First-principles data

compound, space group, functional, result
ordered Zr5Cu2In0.5Ga0.5, "Cmmm, no. 65", r²SCAN, density 7.268 g/cm³; mean distance to the nearest neighbour 2.879 Å; lattice constant a 6.125 Å; lattice constant b 16.46 Å; lattice constant c 6.122 Å; mean distance from In to its 12 nearest neighbours 3.114 Å
Sn4P7N, "R3, no. 146", r²SCAN, density 4.927 g/cm³; mean distance to the nearest neighbour 2.195 Å; lattice constant a 8.726 Å; lattice constant c 10.82 Å; mean distance from N to its nearest neighbour 1.695 Å; mean distance from P to its nearest neighbour 2.062 Å
ordered Hf1.5Zr0.5Al, "P-3m1, no. 164", r²SCAN, density 9.450 g/cm³; mean distance to the nearest neighbour 2.846 Å; lattice constant a 4.837 Å; lattice constant c 5.902 Å; mean distance from Zr to its 11 nearest neighbours 3.124 Å; mean distance from Hf to its 11 nearest neighbours 3.053 Å
Sr8BiSb2AsBr4, Pm, HSE06, density 4.380 g/cm³; mean distance to the nearest neighbour 3.222 Å; lattice constant a 9.267 Å; lattice constant b 4.745 Å; lattice constant c 13.36 Å; β of the conventional cell 92.19 °
RhPd5Au3, "Imm2, no. 44", r²SCAN, density 14.35 g/cm³; mean distance to the nearest neighbour 2.786 Å; lattice constant a 3.949 Å; lattice constant b 8.491 Å; lattice constant c 8.463 Å; mean distance from Pd to its 12 nearest neighbours 2.816 Å
ordered Ta0.75Nb0.25Se2, "R3m, no. 160", r2SCAN+D3(BJ), density 7.922 g/cm³; mean distance to the nearest neighbour 2.588 Å; lattice constant a 6.913 Å; lattice constant c 19.26 Å; mean distance from Ta to its 6 nearest neighbours 2.594 Å; mean distance from Nb to its 6 nearest neighbours 2.600 Å
ordered CdSe0.125S0.125Te0.75, "Pm, no. 6", PBEsol, density 5.782 g/cm³; mean distance to the nearest neighbour 2.707 Å; lattice constant a 7.762 Å; lattice constant b 4.491 Å; lattice constant c 14.87 Å; β of the conventional cell 100.1 °
CrPd5Ru3, Imm2, PBEsol, density 11.93 g/cm³; mean distance to the nearest neighbour 2.597 Å; lattice constant a 3.771 Å; lattice constant b 8.091 Å; lattice constant c 8.097 Å; mean distance from Ru to its 12 nearest neighbours 2.684 Å
Ti4TlIn3Sn4, "Cm, no. 8", r²SCAN, density 8.020 g/cm³; mean distance to the nearest neighbour 2.902 Å; lattice constant a 8.182 Å; lattice constant b 8.221 Å; lattice constant c 7.754 Å; β of the conventional cell 105.2 °
ordered BaMgAgAl0.75Ga0.25, "R3m, no. 160", r²SCAN, density 4.364 g/cm³; mean distance to the nearest neighbour 2.903 Å; lattice constant a 9.510 Å; lattice constant c 17.91 Å; mean distance from Ga to its 6 nearest neighbours 2.868 Å; mean distance from Al to its 6 nearest neighbours 2.838 Å
ordered BaSbAs0.5P1.5, "P1, no. 1", r²SCAN, density 4.971 g/cm³; mean distance to the nearest neighbour 2.589 Å; lattice constant a 6.211 Å; lattice constant b 6.428 Å; lattice constant c 6.441 Å; mean distance from As to its 2 nearest neighbours 2.494 Å
Ba4Sn3TeS12, "Pm, no. 6", PBEsol, density 4.657 g/cm³; mean distance to the nearest neighbour 2.644 Å; lattice constant a 6.507 Å; lattice constant b 6.887 Å; lattice constant c 11.28 Å; β of the conventional cell 90.01 °
Ni2PtAuBi6, "Pm, no. 6", r²SCAN, density 12.13 g/cm³; mean distance to the nearest neighbour 2.741 Å; lattice constant a 7.654 Å; lattice constant b 4.083 Å; lattice constant c 7.796 Å; β of the conventional cell 97.89 °
ZrCo3Ni3Si6, "Cmm2, no. 35", PBEsol, density 6.596 g/cm³; mean distance to the nearest neighbour 2.360 Å; lattice constant a 4.875 Å; lattice constant b 8.409 Å; lattice constant c 7.524 Å; mean distance from Co to its 10 nearest neighbours 2.417 Å
SrPbScBiO6, R3, PBEsol, density 7.669 g/cm³; mean distance to the nearest neighbour 2.173 Å; lattice constant a 5.838 Å; lattice constant c 14.19 Å; mean distance from Sr to its 3 nearest neighbours 2.517 Å; mean distance from Pb to its 3 nearest neighbours 2.556 Å
Sc4CSe3, I4/mmm, r²SCAN, density 4.741 g/cm³; mean distance to the nearest neighbour 2.483 Å; lattice constant a 5.285 Å; lattice constant c 10.75 Å; mean distance from Se to its 6 nearest neighbours 2.735 Å
CoNi5Cu10, "Cmmm, no. 65", r²SCAN, density 9.224 g/cm³; mean distance to the nearest neighbour 2.472 Å; lattice constant a 7.105 Å; lattice constant b 9.973 Å; lattice constant c 5.020 Å; mean distance from Ni to its 12 nearest neighbours 2.501 Å
Zr4Pd3PtSnGeSi2, Cm, HSE06, density 8.034 g/cm³; mean distance to the nearest neighbour 2.618 Å; lattice constant a 15.07 Å; lattice constant b 8.690 Å; lattice constant c 8.708 Å; β of the conventional cell 125.2 °
ZrBrClI2, "C2, no. 5", HSE06+D3, density 3.997 g/cm³; mean distance to the nearest neighbour 2.588 Å; lattice constant a 13.46 Å; lattice constant b 8.050 Å; lattice constant c 7.063 Å; β of the conventional cell 89.33 °
ordered FeIn1.5Ga0.5Se4, "C2, no. 5", PBEsol, density 5.319 g/cm³; mean distance to the nearest neighbour 2.443 Å; lattice constant a 8.030 Å; lattice constant b 11.20 Å; lattice constant c 8.035 Å; β of the conventional cell 90.02 °
CmCdO2, "P4/mmm, no. 123", PBEsol, density 11.06 g/cm³; mean distance to the nearest neighbour 2.432 Å; mean distance from Cm to its 6 nearest neighbours 2.449 Å; mean distance from Cd to its 6 nearest neighbours 2.449 Å
Hg4Mg8Te7SSe4, "P3m1, no. 156", PBEsol, density 5.060 g/cm³; mean distance to the nearest neighbour 2.648 Å; lattice constant a 8.874 Å; lattice constant c 10.77 Å; mean distance from S to its 4 nearest neighbours 2.495 Å; mean distance from Te to its 4 nearest neighbours 2.772 Å
CuAgGaAlTe4, "C2, no. 5", HSE06, density 5.539 g/cm³; mean distance to the nearest neighbour 2.632 Å; mean distance from Cu to its 4 nearest neighbours 2.595 Å; mean distance from Ag to its 4 nearest neighbours 2.760 Å
ordered Al0.75Ga0.25As, "P-43m, no. 215", r²SCAN, density 4.093 g/cm³; mean distance to the nearest neighbour 2.456 Å; lattice constant a 5.674 Å; mean distance from As to its 4 nearest neighbours 2.457 Å
ordered Cu2Zn0.5Cd0.5GeSSe3, "Cm, no. 8", HSE06, density 5.289 g/cm³; mean distance to the nearest neighbour 2.344 Å; lattice constant a 11.09 Å; lattice constant b 7.967 Å; lattice constant c 7.926 Å; β of the conventional cell 90.42 °
ordered NaTa0.25Nb0.75Se1.5Te0.5, "Cm, no. 8", PBEsol, density 6.316 g/cm³; mean distance to the nearest neighbour 2.706 Å; lattice constant a 31.18 Å; lattice constant b 3.567 Å; lattice constant c 6.177 Å; β of the conventional cell 101.4 °
ordered Sr0.25Ca0.75Mg0.25Zn0.75, "Fmmm, no. 69", r²SCAN, density 3.280 g/cm³; mean distance to the nearest neighbour 3.226 Å; lattice constant a 10.69 Å; lattice constant b 10.73 Å; lattice constant c 15.12 Å; mean distance from Sr to its 14 nearest neighbours 3.526 Å
Y3MnAl3Si2, P-62m, PBEsol, density 4.530 g/cm³; mean distance to the nearest neighbour 2.705 Å; lattice constant a 6.821 Å; lattice constant c 4.174 Å; mean distance from Si to its 9 nearest neighbours 2.843 Å
NaLiMnBr4, "I-4, no. 82", r²SCAN, density 2.969 g/cm³; mean distance to the nearest neighbour 2.559 Å; mean distance from Br to its 3 nearest neighbours 2.631 Å
Rb2CuAuO4, Amm2, HSE06, density 4.874 g/cm³; mean distance to the nearest neighbour 2.098 Å; mean distance from Cu to its 4 nearest neighbours 1.828 Å; mean distance from Au to its 4 nearest neighbours 1.991 Å
Ti3NbAl6Pt6, "Pmm2, no. 25", r²SCAN, density 10.61 g/cm³; mean distance to the nearest neighbour 2.638 Å; lattice constant a 3.898 Å; lattice constant b 8.062 Å; lattice constant c 7.816 Å; mean distance from Nb to its 12 nearest neighbours 2.812 Å
MnFe2Pd3Ni3, R32, r²SCAN, density 9.446 g/cm³; mean distance to the nearest neighbour 2.455 Å; lattice constant a 7.168 Å; lattice constant c 7.847 Å; mean distance from Fe to its 11 nearest neighbours 2.601 Å; mean distance from Mn to its 11 nearest neighbours 2.639 Å